Computed values

We ran GAM on TaMoFe4 in P-3m1 (remark: doubtful: it includes the strain energy of another functional's geometry) and found that its formation enthalpy is 0.05 eV atom⁻¹.

We ran HSE06+D3 on C8H2Cl4O4 in C2/m (at 1.5 GPa) and found that its V/N is 13.3 Å³ per atom.

When Sc4Co2NiZn intermetallic in R-3m, #166 (+4.5% [1-100] uniaxial strain) is calculated with PBEsol, the V/N is 15.7 Å³ per atom.

When As4 Ga2 Mg1 Si1 in Aem2, #39 is calculated with HSE06, the formation enthalpy is -0.40 eV atom⁻¹.

When Ta9Ir intermetallic in C2/m, #12 (-2% [010] uniaxial strain) is calculated with PBEsol, the V/N is 17.1 Å³ per atom.

We ran r2SCAN+rVV10 on Cr1 P2 Se6 in R3, #146 (+3% isotropic strain within the (0001) plane) and found that its V/N is 25.4 Å³ per atom.

We ran TM on IrPtNi2Al4 intermetallic in I4mm, #107 and found that its computed VBM–CBM gap is 0.00 eV.

When the yttrium scandium gallium nitride Y2ScGaN4 in Fmmm, #69 is calculated with LMBJ (remark: doubtful), the conduction-band effective mass is 0.43 m_e.

We ran HSE06+D3(BJ) on C6H8Br4Hg2N2 in P-1 (remark: doubtful) and found that its hole conductivity effective mass (directional harmonic mean) is 1.194 m_e.

We ran PBEsol on Ca3HfTiO7 in I4mm and found that its computed E_g (direct) is 2.009 eV.

We ran LDA on the tin platinum sulfide SnPtS4 in P-4m2, #115 (+3% [001] uniaxial strain) and found that its computed VBM–CBM gap is 1.23 eV.

When Mn3Pt intermetallic in Pm-3n, #223 is calculated with MS0 (remark: not the ground state), the DOS within ~0.2 eV of E_F is 0.926 states/eV per atom, the spin polarization around the Fermi energy is 21.48 % and the largest atomic spin magnetic moment is 1.790 μ_B. As measured, Mn3Pt (phase not stated) has an ordered moment of 3 μB (for Mn, 77 K, atomically ordered).